TaCo2 [Fd-3m]
functional: HSEsol
net magnetic moment μ: 0.89 μ_B/atom

Mn3Co2Ni7 [Pmmm], at 8 GPa
functional: r2SCAN
net magnetic moment μ: 1.51 μ_B/atom

MnFe5PtCo [Amm2], at 2.5 GPa
functional: PBEsol
net magnetic moment μ: 2.21 μ_B/atom

Cr2O3 [Immm], spins parallel
functional: WC
net magnetic moment μ: 1.20 μ_B/atom

D019 Fe3Ga [P63/mmc], spins up-up-down
functional: LDA (VWN)
remark: doubtful: the run may have ended in a false, metastable or unconverged electronic or spin state
net magnetic moment μ: 0.30 μ_B/atom

TiVO4 [I-4m2]
functional: TPSS
net magnetic moment μ: 0.17 μ_B/atom

D019 WCo3 [P63/mmc], spins alternating (0001) planes
functional: r2SCAN
net magnetic moment μ: 0.00 μ_B/atom

FeCo5Li2 [I4/mmm], -2.4% strain applied along the [100] axis
functional: PBEsol
net magnetic moment μ: 1.24 μ_B/atom

Y5Rh2O12 [C2/m], at 16 GPa
functional: optPBE-vdW
net magnetic moment μ: 0.14 μ_B/atom

CoCu3In2 [Cm]
functional: LDA
net magnetic moment μ: 0.15 μ_B/atom

Tm2PdPtBi2 [P-4m2]
functional: r2SCAN
net magnetic moment μ: 0.57 μ_B/atom

SiMnSe4 [C2/m], +1% (100) biaxial strain
functional: r2SCAN+rVV10
net magnetic moment μ: 0.49 μ_B/atom